Computed values

Task: estimate the SevenNet-0 (machine-learned potential) result for rhombohedral PbCd5S6 (R3).
Answer: heat of formation -0.6 eV atom⁻¹

Q: What does LDA give for orthorhombic W3VSe4Te4 (Pmm2) (remark: doubtful: it includes the strain energy of another functional's geometry)?
A: The heat of formation is -0.3 eV atom⁻¹.

Q: What does r2SCAN give for orthorhombic CaZn3O4 (Amm2) (remark: doubtful)?
A: The orientationally averaged effective hole mass (harmonic average) is 0.844 m0.

Q: What does r2SCAN give for ZrMoSiGe (Pmm2) (on the lattice of TiMoSiGe)?
A: The DOS near E_F (about ±0.2 eV) is 0.525 states/eV per atom.

Task: estimate the PBEsol result for tetragonal W2IrRu (I4/mmm).
Answer: DOS near E_F (about ±0.2 eV) 0.759 states/eV per atom, mean Fermi velocity ⟨v_F⟩ 6.085 10⁵ m/s, Voigt–Reuss–Hill shear modulus 170.5 GPa, E_VRH 439.5 GPa, elastic stiffness coefficient c11 477.3 GPa and elastic stiffness coefficient c12 292.9 GPa

Task: estimate the r2SCAN result for tetragonal LiNiBr4 (I-4).
Answer: cell volume per atom 30 Å³/atom

Q: What does MS0 give for tetragonal NbTiSi (I4/mmm)?
A: The heat of formation is -0.5 eV atom⁻¹.

Q: What does r2SCAN give for Au2In2PdSb (R3m)?
A: The cell volume per atom is 23 Å³/atom.

Task: estimate the PBEsol result for monoclinic Mg3ZnHg2O6 (Pm).
Answer: transverse wave speed c_T in a polycrystalline solid 2.005 km/s and Debye temperature (elastic) 296.2 K

Task: estimate the PET-OMAD-S (machine-learned potential) result for tetragonal Zn4SSeTe2 (I-42m).
Answer: cell volume per atom 24 Å³/atom

Task: estimate the PBEsol+DMFT result for hexagonal Co3Si (P63/mmc) (+2.4% uniaxial strain along [0001]).
Answer: largest long-lived d-shell local moment in the paramagnetic state 0.294 μ_B, maximum short-time (τ = 0) d-shell moment 1.443 μ_B and mass enhancement factor 1.575

Task: estimate the PBEsol result for cubic ZrAgZn2 (F-43m) (remark: without LO-TO splitting).
Answer: highest optical phonon frequency at Γ 201 cm-1